Calculated properties

SrZnSn5 (C2/m) was studied in DFT (r2SCAN), where its net magnetic moment μ equals 0.00 Bohr magnetons per atom.
Within r²SCAN+rVV10, GeIrF8 (Cc) (remark: the magnetic order is undecided) is found to have a net magnetic moment μ of 0.00 Bohr magnetons per atom.
Within hybrid DFT (HSE06), GeTcO4 (P21/c) is found to have a net magnetic moment μ of 0.00 Bohr magnetons per atom.
Pt3AgO (Pm) was studied in DFT (r2SCAN) (remark: the magnetic order is undecided), where its net magnetic moment μ equals 0.10 Bohr magnetons per atom.
Within r²SCAN+U, NaMn6O8(PO4) (I41/acd) is found to have a net magnetic moment μ of 1.20 Bohr magnetons per atom.
lanthanum monofluoride (P-3m1) was studied in DFT (r2SCAN) (remark: the magnetic order is undecided), where its net magnetic moment μ equals 0.06 Bohr magnetons per atom.
GaGe2Sb (R3m) was studied in DFT (r2SCAN), where its net magnetic moment μ equals 0.00 Bohr magnetons per atom.
Within DFT (r2SCAN), aluminum orthophosphate (P2) is found to have a net magnetic moment μ of 0.00 Bohr magnetons per atom.
Within r²SCAN+rVV10, ZnGa2As2 (P63/mmc) is found to have a net magnetic moment μ of 0.00 Bohr magnetons per atom.
Within DFT (r2SCAN), CoAl2Si (P21/m) is found to have a net magnetic moment μ of 0.00 Bohr magnetons per atom.
Cr3OsO6F2 (P21212) was studied in r²SCAN+rVV10, where its net magnetic moment μ equals 0.50 Bohr magnetons per atom.
Y3Sn (Pm-3m) was studied in DFT (r2SCAN), where its net magnetic moment μ equals 0.62 Bohr magnetons per atom.
GaSnNO4 (P21) was studied in r²SCAN+rVV10, where its net magnetic moment μ equals 0.00 Bohr magnetons per atom.
Within r²SCAN+rVV10, NiAuTe (C2/m) is found to have a net magnetic moment μ of 0.00 Bohr magnetons per atom.
YNiGaS4 (P4122) was studied in r²SCAN+rVV10, where its net magnetic moment μ equals 0.00 Bohr magnetons per atom.
Within DFT (r2SCAN), Na2NiTi6N9 (C2/m) is found to have a net magnetic moment μ of 0.00 Bohr magnetons per atom.
Within DFT (r2SCAN), pentavanadium trisilicide (Pnma) (remark: the magnetic order is undecided) is found to have a net magnetic moment μ of 0.11 Bohr magnetons per atom.
Within DFT (r2SCAN), CrTi3N4 (Pm-3m) is found to have a net magnetic moment μ of 0.29 Bohr magnetons per atom.
Within DFT (r2SCAN), EuPtTiTe5 (P21/m) (remark: the magnetic order is undecided) is found to have a net magnetic moment μ of 0.88 Bohr magnetons per atom.
Y2PtAl (Amm2) was studied in DFT (r2SCAN), where its net magnetic moment μ equals 0.00 Bohr magnetons per atom.
Within r²SCAN+U, CeTm2O4 (R-3m) (remark: 4f moments left out) is found to have a net magnetic moment μ of 0.00 Bohr magnetons per atom.
HfNb2O7 (Pnma) was studied in r²SCAN+rVV10, where its net magnetic moment μ equals 0.00 Bohr magnetons per atom.
Within r²SCAN+rVV10, YAl3S6 (P2) is found to have a net magnetic moment μ of 0.00 Bohr magnetons per atom.
Within r²SCAN+U, Sr3VO5 (Pnma) is found to have a net magnetic moment μ of 0.00 Bohr magnetons per atom.